Computed values

Formula & Symmetry & System & Functional & Remark & Surface energy [J/m2] \\
\hline
FeNi2 (101) surface & No. 71 & - & r2SCAN & - & 2.19 \\
magnesium polonide (MgPo) & No. 194 & (11-24) slab & r2SCAN+rVV10 & perhaps lowered by a distortion & 0.48 \\